We ran r2SCAN+rVV10 on Fe in an interstitial position (Fe<sub>i</sub>) in GeAsSe [Pnna, orthorhombic] (remark: a lower state may be missing; this charge state isn't settled) and found that its m<sub>loc</sub>(Fe), q = +2, PAW-sphere projection is 3.40 μ_B, its m<sub>loc</sub>(Fe), q = +1, PAW-sphere projection is 2.89 μ_B, its m<sub>loc</sub>(Fe), q = 0, PAW-sphere projection is 2.27 μ_B, its m<sub>loc</sub>(Fe), q = -1, PAW-sphere projection is 1.82 μ_B and its m<sub>loc</sub>(Fe), q = -3, PAW-sphere projection is 2.56 μ_B.
When Fe on the Y site (Fe<sub>Y</sub>) in yttrium aluminum nitride YAl<sub>3</sub>N<sub>4</sub> [Cm, monoclinic] (alloy with ordered site occupancies) is calculated with DFT (r2SCAN), the m<sub>loc</sub>(Fe), q = 0, PAW-sphere projection is 3.84 μ_B and the m<sub>loc</sub>(Fe), q = -1, PAW-sphere projection is 3.36 μ_B.
When interstitial Fe in α-Si3N4 [P31c] is calculated with DFT (r2SCAN) (remark: a lower state may be missing), the m<sub>loc</sub>(Fe), q = +2, PAW-sphere projection is 3.59 μ_B, the m<sub>loc</sub>(Fe), q = +1, PAW-sphere projection is 2.87 μ_B, the m<sub>loc</sub>(Fe), q = 0, PAW-sphere projection is 1.96 μ_B and the m<sub>loc</sub>(Fe), q = -3, PAW-sphere projection is 1.25 μ_B.
When Fe on Al's site in ScAl7N8 [Cm] (an ordered alloy, on the 2a site with 4 N neighbours at a mean 1.91 Å) is calculated with DFT (r2SCAN), the m<sub>loc</sub>(Fe), q = +3, PAW-sphere projection is 1.71 μ_B, the m<sub>loc</sub>(Fe), q = +2, PAW-sphere projection is 2.62 μ_B, the m<sub>loc</sub>(Fe), q = +1, PAW-sphere projection is 3.32 μ_B, the m<sub>loc</sub>(Fe), q = 0, PAW-sphere projection is 3.87 μ_B, the m<sub>loc</sub>(Fe), q = -1, PAW-sphere projection is 3.41 μ_B and the m<sub>loc</sub>(Fe), q = -2, PAW-sphere projection is 2.94 μ_B.
When Fe on the Ti site (Fe<sub>Ti</sub>) in tetragonal barium titanate is calculated with DFT (r2SCAN) (remark: the perfect host is probably unstable at 0 K), the m<sub>loc</sub>(Fe), q = -1, PAW-sphere projection is 4.04 μ_B and the m<sub>loc</sub>(Fe), q = -2, PAW-sphere projection is 3.66 μ_B.
We ran DFT (r2SCAN) on Fe in an interstitial position (Fe<sub>i</sub>) in cubic diamond (carbon) (remark: a lower state may be missing) and found that its m<sub>loc</sub>(Fe), q = 0, PAW-sphere projection is 1.21 μ_B and its m<sub>loc</sub>(Fe), q = -1, PAW-sphere projection is 0.59 μ_B.